Calculated properties

[HSE06] Bi2CuMnO6 (C2): high-frequency dielectric constant ε∞ = 7.01, index of refraction = 2.65, birefringence Δn = 0.110, below-gap reflectance = 0.204, αel = 19.1 Å³ per formula unit
[HSE06+SOC] Sr2Sb2O7 (Imma), holes: Seebeck coefficient α for a doping density of 1e+18/cm³ at 900 K = 775 μV/K, Seebeck coefficient α for a doping density of 1e+19/cm³ at 900 K = 576 μV/K, Seebeck coefficient α for a doping density of 1e+20/cm³ at 900 K = 378 μV/K, Seebeck coefficient α for a doping density of 1e+21/cm³ at 900 K = 184 μV/K
[r²SCAN] Ca2TaN3 (Cmc21), at T = 300 K: lattice heat conductivity = 15 W/mK, κL (isotopically pure) = 15 W/mK, phonon thermal conductivity for a grain size of 100 nm = 7.8 W/mK, lattice heat diffusivity = 7.6 mm²/s, heat capacity at constant volume (Cv) = 1.97 MJ/(m³ K), anharmonic phonon linewidth as a percentage of phonon frequency (weighted by heat capacity) = 1.3
[r²SCAN] Ag4GeP10 (R3m), at T = 300 K (remark: metallic, and in good metals electrons carry most of the heat; the lattice part leaves out scattering by electrons, so may be too high): a-axis lattice thermal conductivity of a single 100 nm grain = 1.3 W/mK, lattice thermal conductivity κL of an individual 100 nm crystallite along the b axis = 1.3 W/mK, grain-interior phonon thermal conductivity parallel to c at 100 nm grain size = 1.1 W/mK